Calculated properties

When a neutral scandium-on-indium antisite defect (site 3 of 3) in AlIn₃Sc₂N₆ (Pmm2) (supercell size: 48 atoms, reference: pure elements) is calculated with LDA (remark: doubtful: it includes the strain energy of another functional's geometry), the E_form is -4.8 eV.

We ran revPBE0 on BiAcK₂Te₄ (P2/m) and found that its cell volume per atom is 40 A^3/atom.

When Be3HgSe4 (P-43m) is calculated with SCAN, the cell volume per atom is 20 A^3/atom.

We ran HSE06 on a (100) slab of Pd₃Ta (Pmmn) (6.8 Å thick) and found that its calculated bandgap energy is 0.0 eV.

When Pb₃BeS₄ (P-43m) is calculated with rMGGAC (remark: doubtful: so small a gap may close between the k-points), the calculated bandgap energy is 0.0 eV.

When Ga₂Cu₃Y₂ (C2/m) is calculated with PBEsol, the cell volume per atom is 17 A^3/atom.

When MgCdZnO3 (P2/m) is calculated with HSE06 (remark: doubtful: it includes the strain energy of another functional's geometry), the formation energy is -1.7 eV/atom.

When a (001) slab of Ga₂Au₈Sc (P-1) (14.8 Å thick) is calculated with PBEsol, the γ_surf is 0.9 J/m2.

We ran AM05 on a bismuth atom occupying a calcium lattice site (site 1 of 3) in calcium metasilicate-walstromite (1 out of 6) and found that its M_tot per cell is 0.999 μB and its maximum local spin moment is 0.575 μB.

We ran optB88-vdW on IrNbTa₂ (P4₂/mmc) and found that its DOS near EF (about ±0.4 eV) is 0.648 states/eV per atom.

We ran r2SCAN+D3(BJ) on a tantalum atom occupying a germanium lattice site in Bi₂Ge₃O₉ (P6₃/m) (1 out of 6) and found that its calculated largest energy gap near the Fermi level is 3.507 eV and its calculated energy of the lowest unoccupied state relative to the highest occupied state is 0.000 eV.

When a nickel atom occupying a silicon lattice site (next to 3 Ru, 4 Sc and 2 Ti) in Ru₃TiSc₂Si₃ (Cm) (1 out of 9) is calculated with r²SCAN, the substitution energy is 1.5 eV.

When L12 Pt₃Cr is calculated with HISS, the calculated bandgap energy is 0.0 eV.

We ran LAK on β-hafnium and found that its DOS near EF (about ±0.4 eV) is 1.903 states/eV per atom.

When a neutral vanadium-site vacancy (next to 8 Ru) in Ru₆V₅Si (Cmmm) (supercell size: 36 atoms, reference: pure elements) is calculated with r²SCAN, the E_form is 1.5 eV.

We ran PBEsol+D3 on a (11-20) slab of Mg₂CaS₃ (P-3m1) (9.4 Å thick) and found that its E_vac − E_VBM is 4.4 eV.

We ran mTASK on a sheet of Ca2In2S5 (P-3m1) (2 layers) and found that its mh* (harmonic average over directions) is 0.658 m_e.

When neutral fluorine at an interstitial site in HfLi₂Br₆ (P-31m) (supercell of 27 atoms) is calculated with HSE06+D3(BJ), the calculated largest energy gap near the Fermi level is 2.509 eV, the calculated energy of the lowest unoccupied state relative to the highest occupied state is 1.622 eV, the M_tot per cell is 1 μB and the maximum local spin moment is 0.457 μB.

We ran r²SCAN on a germanium atom occupying a nitrogen lattice site (4-fold site) in low-pressure magnesium boron nitride (1 out of 18) and found that its M_tot per cell is 1.001 μB and its maximum local spin moment is 0.302 μB.

When GaZn₃Sr₄ (Pmm2) is calculated with r²SCAN, the lattice parameter along the a axis is 4.571 Å, the unit cell dimension b is 4.887 Å and the cell length c is 11.16 Å.

We ran PET-OMat-S (machine-learned potential) on a (110) slab of HfCu₂Rb₂Te₄ (C2/m) (11.9 Å thick) and found that its γ_surf is 0.2 J/m2.

We ran EV93 on a (100) slab of Co₃Si (I4/mmm) (7.1 Å thick) and found that its net spin moment is 0.9 μ_B/atom.

When the (100) surface of SrTe3 (P-421m) (15.5 Å film) is calculated with HSE06, the calculated bandgap energy is 1.5 eV.

When a (100) slab of SiGe (C2) (d_slab = 12.3 Å, hydrogen termination) is calculated with HSE06, the slab thickness between the outermost non-H nuclei is 11.54 Å and the minimum interatomic distance excluding H atoms is 2.338 Å.

We ran r2SCAN+D3(BJ) on an atomically thin sheet of scandium thiophosphate (P-1) (1L nanosheet) and found that its energy of cleavage is 0.3 J/m2.

When an atomically thin sheet of CoMnO₄ (C2/m) (3L) is calculated with rVV10 (remark: doubtful), the net spin moment is 0.3 μ_B/atom.

When a neutral Sb vacancy in Cs4RbCuSb2 (R-3m) (32-atom cell, from the pure elements) is calculated with PET-OMat-S (machine-learned potential), the E_form is 2.7 eV.

We ran PBEsol on a neutral silicon-site vacancy (site 1 of 3) in GaRh₃La₂Si₄ (P-4m2) (supercell size: 30 atoms, reference: pure elements) and found that its E_form is 2.2 eV.

We ran LDA on MgCaP₂Se₆ (R3) (remark: doubtful: it includes the strain energy of another functional's geometry) and found that its formation energy is -0.7 eV/atom.

When Sc₄CSn₂ (I4/mmm) is calculated with r²SCAN, the formation energy is -0.9 eV/atom.

When Hf₂MgC (R3m) is calculated with HSE06, the DOS near EF (about ±0.4 eV) is 0.462 states/eV per atom.

We ran HISS on a (10-11) slab of Sn₄SbP₂ (R-3m) (10.5 Å thick) and found that its DOS near EF (about ±0.2 eV) is 0.318 states/eV per atom.